{"compound": "monoclinic C₁₂H₁₆Br₂CuN₈", "space_group": "C2/c", "method": "r2SCAN+rVV10", "field gradient Vzz (Cu) [×10²¹ V/m²]": -3.81, "field gradient's asymmetry (Cu)": 0.13, "quadrupole coupling size (Cu) [MHz]": 20.3, "highest NQR line (Cu) [MHz]": 10.2, "field gradient Vzz (Br) [×10²¹ V/m²]": 4.47, "field gradient's asymmetry (Br)": 0.77}
{"compound": "tetragonal Ni₅SnB", "space_group": "P4/mmm", "method": "r2SCAN", "field gradient Vzz (Sn) [×10²¹ V/m²]": 0.48, "field gradient's asymmetry (Sn)": 0.00, "field gradient Vzz (B) [×10²¹ V/m²]": 0.26, "field gradient's asymmetry (B)": 0.00, "quadrupole coupling size (B) [MHz]": 0.252, "highest NQR line (B) [MHz]": 0.126}
{"compound": "tetragonal Pd₂MnGa", "space_group": "I4/mmm", "method": "r2SCAN", "field gradient Vzz (Pd) [×10²¹ V/m²]": 1.15, "field gradient's asymmetry (Pd)": 0.81, "quadrupole coupling size (Pd) [MHz]": 18.4, "highest NQR line (Pd) [MHz]": 5.03, "field gradient Vzz (Mn) [×10²¹ V/m²]": 0.36, "field gradient's asymmetry (Mn)": 0.03}
{"compound": "orthorhombic SrCu₅Au₇", "space_group": "Imm2", "method": "r2SCAN", "field gradient Vzz (Sr) [×10²¹ V/m²]": -0.51, "field gradient's asymmetry (Sr)": 0.30, "quadrupole coupling size (Sr) [MHz]": 3.78, "highest NQR line (Sr) [MHz]": 0.625}
{"compound": "PdAgAuSn2", "space_group": "P4/nmm", "method": "r2SCAN", "field gradient Vzz (Pd) [×10²¹ V/m²]": -2.84, "field gradient's asymmetry (Pd)": 0.00, "quadrupole coupling size (Pd) [MHz]": 45.3, "highest NQR line (Pd) [MHz]": 13.6, "field gradient Vzz (Ag) [×10²¹ V/m²]": 2.43, "field gradient's asymmetry (Ag)": 0.00}
{"compound": "MgTi2O5", "space_group": "Cmc21", "method": "r2SCAN", "field gradient Vzz (Mg) [×10²¹ V/m²]": -1.63, "field gradient's asymmetry (Mg)": 0.97, "quadrupole coupling size (Mg) [MHz]": 7.82, "highest NQR line (Mg) [MHz]": 2.08}
{"compound": "monoclinic Ca₂Ir₃Ga₉", "space_group": "C2/c", "method": "r2SCAN", "field gradient Vzz (Ca) [×10²¹ V/m²]": -0.35, "field gradient's asymmetry (Ca)": 0.96, "quadrupole coupling size (Ca) [MHz]": 0.348, "highest NQR line (Ca) [MHz]": 0.067}
{"compound": "C18H26N2Se2Sn", "space_group": "C2", "method": "r2SCAN+rVV10", "field gradient Vzz (Se) [×10²¹ V/m²]": 40.1, "field gradient's asymmetry (Se)": 0.72}
{"compound": "monoclinic InVSe₃", "space_group": "P2₁/m", "method": "r2SCAN", "field gradient Vzz (In) [×10²¹ V/m²]": -13.7, "field gradient's asymmetry (In)": 0.12, "quadrupole coupling size (In) [MHz]": 256, "highest NQR line (In) [MHz]": 42.7, "field gradient Vzz (V) [×10²¹ V/m²]": 4.34, "field gradient's asymmetry (V)": 0.14}
{"compound": "monoclinic CaAu₃Si₂", "space_group": "C2/m", "method": "r2SCAN", "field gradient Vzz (Ca) [×10²¹ V/m²]": 0.95, "field gradient's asymmetry (Ca)": 0.49, "quadrupole coupling size (Ca) [MHz]": 0.938, "highest NQR line (Ca) [MHz]": 0.196}
{"compound": "TaW3Mo4", "space_group": "Pmmm", "method": "r2SCAN", "field gradient Vzz (Ta) [×10²¹ V/m²]": -2.42, "field gradient's asymmetry (Ta)": 0.67, "quadrupole coupling size (Ta) [MHz]": 185, "highest NQR line (Ta) [MHz]": 37.8}
{"compound": "tetragonal Ba₂SrAg₂", "space_group": "P4/mbm", "method": "r2SCAN", "field gradient Vzz (Ba) [×10²¹ V/m²]": 4.00, "field gradient's asymmetry (Ba)": 0.86, "quadrupole coupling size (Ba) [MHz]": 22.8, "highest NQR line (Ba) [MHz]": 12.7, "field gradient Vzz (Sr) [×10²¹ V/m²]": 0.84, "field gradient's asymmetry (Sr)": 0.00}
{"compound": "monoclinic Tl₃InCr₂Se₆", "space_group": "C2/m", "method": "r2SCAN+rVV10", "field gradient Vzz (In) [×10²¹ V/m²]": -2.70, "field gradient's asymmetry (In)": 0.95, "quadrupole coupling size (In) [MHz]": 50.4, "highest NQR line (In) [MHz]": 7.75, "field gradient Vzz (Cr) [×10²¹ V/m²]": 0.66, "field gradient's asymmetry (Cr)": 0.45}
{"compound": "Y2Sc4Si3O2", "space_group": "I4/mmm", "method": "r2SCAN", "field gradient Vzz (Y) [×10²¹ V/m²]": -4.51, "field gradient's asymmetry (Y)": 0.00, "field gradient Vzz (Sc) [×10²¹ V/m²]": -2.93, "field gradient's asymmetry (Sc)": 0.22, "quadrupole coupling size (Sc) [MHz]": 15.6, "highest NQR line (Sc) [MHz]": 3.32}
{"compound": "hexagonal Hf₆NiTe₂", "space_group": "P6̄2m", "method": "r2SCAN", "field gradient Vzz (Te) [×10²¹ V/m²]": -6.86, "field gradient's asymmetry (Te)": 0.00}
{"compound": "MnSn2O2Br2", "space_group": "C2/m", "method": "r2SCAN+U+rVV10", "field gradient Vzz (O) [×10²¹ V/m²]": -1.78, "field gradient's asymmetry (O)": 0.64, "quadrupole coupling size (O) [MHz]": 1.10, "highest NQR line (O) [MHz]": 0.310, "field gradient Vzz (Br) [×10²¹ V/m²]": 5.88, "field gradient's asymmetry (Br)": 0.09}
{"compound": "tetragonal La₆PdAg", "space_group": "I4/mmm", "method": "r2SCAN", "field gradient Vzz (Pd) [×10²¹ V/m²]": -2.83, "field gradient's asymmetry (Pd)": 0.00, "quadrupole coupling size (Pd) [MHz]": 45.2, "highest NQR line (Pd) [MHz]": 13.6, "field gradient Vzz (Ag) [×10²¹ V/m²]": -5.05, "field gradient's asymmetry (Ag)": 0.00}
{"compound": "tetragonal Ta₄WGeB₂", "space_group": "I4/mcm", "method": "r2SCAN", "field gradient Vzz (Ta) [×10²¹ V/m²]": -9.73, "field gradient's asymmetry (Ta)": 0.56, "quadrupole coupling size (Ta) [MHz]": 746, "highest NQR line (Ta) [MHz]": 155, "field gradient Vzz (W) [×10²¹ V/m²]": 13.6, "field gradient's asymmetry (W)": 0.00}
{"compound": "orthorhombic RePOCl₈", "space_group": "Pnma", "method": "r2SCAN+rVV10", "field gradient Vzz (Re) [×10²¹ V/m²]": -27.6, "field gradient's asymmetry (Re)": 0.73, "quadrupole coupling size (Re) [MHz]": 1296, "highest NQR line (Re) [MHz]": 359, "field gradient Vzz (P) [×10²¹ V/m²]": -4.46, "field gradient's asymmetry (P)": 0.12}
{"compound": "trigonal RuRh₂Pd₂", "space_group": "P3̄m1", "method": "r2SCAN", "field gradient Vzz (Pd) [×10²¹ V/m²]": -0.33, "field gradient's asymmetry (Pd)": 0.00, "quadrupole coupling size (Pd) [MHz]": 5.21, "highest NQR line (Pd) [MHz]": 1.56}
{"compound": "tetragonal Rh₂ZrIn", "space_group": "I4/mmm", "method": "r2SCAN", "field gradient Vzz (Rh) [×10²¹ V/m²]": 0.16, "field gradient's asymmetry (Rh)": 0.00, "field gradient Vzz (Zr) [×10²¹ V/m²]": -0.70, "field gradient's asymmetry (Zr)": 0.00, "quadrupole coupling size (Zr) [MHz]": 2.98, "highest NQR line (Zr) [MHz]": 0.895}
{"compound": "TmMgGa", "space_group": "P-62m", "method": "r2SCAN", "field gradient Vzz (Mg) [×10²¹ V/m²]": 0.32, "field gradient's asymmetry (Mg)": 0.90, "quadrupole coupling size (Mg) [MHz]": 1.54, "highest NQR line (Mg) [MHz]": 0.414}
{"compound": "tetragonal CmSF", "space_group": "P4/nmm", "method": "r2SCAN", "field gradient Vzz (S) [×10²¹ V/m²]": -2.55, "field gradient's asymmetry (S)": 0.00, "quadrupole coupling size (S) [MHz]": 4.28, "highest NQR line (S) [MHz]": 2.14, "field gradient Vzz (F) [×10²¹ V/m²]": 1.54, "field gradient's asymmetry (F)": 0.00}
{"compound": "rhombohedral Sc₄Zn₃Sn", "space_group": "R3̄m", "method": "r2SCAN", "field gradient Vzz (Sn) [×10²¹ V/m²]": 1.16, "field gradient's asymmetry (Sn)": 0.00}